Computed values

compound, space group, system, method, result
Al2LaBaGe2, P-3m1, "Ga substitutional on Al, 1 in 8", DFT-PBEsol, DOS within ~0.4 eV of EF 0.453 states/eV per atom
Ni5SnGe, P4/mmm, "As substituting for Ge, 1 in 4", hybrid DFT (HSE06), DOS within ~0.4 eV of EF 0.207 states/eV per atom
Ta2ZrC3, I4/mmm, "neutral missing Zr atom, 30-atom cell", DFT (r2SCAN), DOS within ~0.4 eV of EF 0.246 states/eV per atom
HfPd5Al, P4/mmm, "neutral Al-on-Pd antisite (11-fold site), 56-atom cell", DFT (r2SCAN), DOS within ~0.4 eV of EF 0.142 states/eV per atom
ZrCoSi, Pnma, "Ge substituting for Si, 12.5% Ge", DFT (LDA), DOS within ~0.4 eV of EF 0.721 states/eV per atom
V2WO6, P42/mnm, "Ta substitutional on W, 1 in 4", DFT-PBEsol, DOS within ~0.4 eV of EF 0.539 states/eV per atom; spin polarisation near the Fermi level 60.02 %; net μ_spin per cell 14.28 μ_B; highest spin magnetic moment among all atomic sites 1.308 μ_B
Al2AuZr, P4/mmm, "Zn substitutional on Al, 1 in 16", r²SCAN+SOC, DOS within ~0.4 eV of EF 0.376 states/eV per atom
Sc6Sb2P, P-62m, "In substitutional on Sb, 25% In", hybrid DFT (HSE06), DOS within ~0.4 eV of EF 0.701 states/eV per atom
AlRh2Ta, I4/mmm, "neutral missing Al atom, 32-atom cell", DFT-PBEsol, DOS within ~0.4 eV of EF 0.414 states/eV per atom
Zr3HfCN3, Pm-3m, "neutral missing N atom, 32-atom cell", WC, DOS within ~0.4 eV of EF 0.315 states/eV per atom
Ga4Co2Mg2SrBa, P4/mmm, -, hybrid DFT (HSE06), DOS within ~0.4 eV of EF 0.485 states/eV per atom
Cu8Y3Mg, Cm, -, vdW-DF2, DOS within ~0.4 eV of EF 0.603 states/eV per atom
Hf2ScB6, P-31m, -, DFT (r2SCAN), DOS within ~0.4 eV of EF 0.157 states/eV per atom
ordered Ta0.5Nb0.5C, R3m, "S substitutional on C (site 5 of 8), 4.17% S", DFT (r2SCAN), DOS within ~0.4 eV of EF 0.329 states/eV per atom
TiHfP, P31m, "neutral missing Ti atom, 27-atom cell", DFT-PBEsol, DOS within ~0.4 eV of EF 0.573 states/eV per atom
Y5S6, C2/m, -, MS1, DOS within ~0.4 eV of EF 0.346 states/eV per atom
ZnMg2Ba3, P4/mmm, "neutral interstitial Zn, 24-atom cell", hybrid DFT (HSE06), DOS within ~0.4 eV of EF 0.748 states/eV per atom
AlPd9Zr2, P4/mmm, "neutral antisite Al on the Pd sublattice (site 3 of 4), 24-atom cell", DFT-PBEsol, DOS within ~0.4 eV of EF 0.444 states/eV per atom
Ir2Zn2Ga, P4/mbm, -, r²SCAN+SOC, DOS within ~0.4 eV of EF 0.285 states/eV per atom
Ti2GeN, R-3m, "Si substitutional on Ge, 1 in 7", hybrid DFT (HSE06), DOS within ~0.4 eV of EF 0.486 states/eV per atom
Ga4Ag6Ca, P-6m2, "Ge substitutional on Ga (9-fold site), 1 in 12", DFT-PBEsol, DOS within ~0.4 eV of EF 0.353 states/eV per atom
AgCu3Al3, R3m, -, DFT-PBEsol, DOS within ~0.4 eV of EF 0.295 states/eV per atom
BiBa4Se2, I41/amd, -, DFT (LDA), DOS within ~0.4 eV of EF 0.696 states/eV per atom
Ni3Pd4VGe4, Amm2, "neutral missing Pd atom (next to 5 Ge, 3 Ni, 4 Pd and 1 V), 36-atom cell", DFT-PBEsol, DOS within ~0.4 eV of EF 0.610 states/eV per atom; spin polarisation near the Fermi level 2.26 %; net μ_spin per cell 4.799 μ_B; highest spin magnetic moment among all atomic sites 1.189 μ_B